Computed values

crystal; space group; method; remark; result
Bi2MgS4; C2/m, #12; HSE06 + spin-orbit coupling; -; intrinsic carrier concentration at 900 K 3.6e+15 per cm³
potassium bismuth sulfide (KBiS2); R-3m, #166; r2SCAN + spin-orbit coupling; The undoped crystal's own electrons and holes change the coefficient by 10 μV/K or more up to 10¹⁸ per cm³ at 900 K, and the second set's often at heavier doping and lower temperature too. Those values hang on the gap, and on giving electrons and holes the same relaxation time. r2SCAN usually makes a gap too narrow. HSE06 gives these bands a gap of 1.54 eV; intrinsic carrier concentration at 900 K 1.6e+17 per cm³
AgCu2TaSe4; P-42m, #111; r2SCAN + spin-orbit coupling; -; intrinsic carrier concentration at 900 K 6.7e+15 per cm³
tin sesquisulfide (Sn2S3); P21/m, #11; r2SCAN + spin-orbit coupling; The undoped crystal's own electrons and holes change the coefficient by 10 μV/K or more up to 10¹⁸ per cm³ at 600 K and up to 10¹⁹ at 900 K, and the second set's often at heavier doping and lower temperature too. Those values, of which some even have their sign reversed, hang on the gap, and on giving electrons and holes the same relaxation time. r2SCAN usually makes a gap too narrow. HSE06 gives these bands a gap of 0.95 eV; "intrinsic carrier concentration at 300 K 3.5e+14 per cm³; intrinsic carrier concentration at 600 K 2.9e+17 per cm³; intrinsic carrier concentration at 900 K 4.2e+18 per cm³"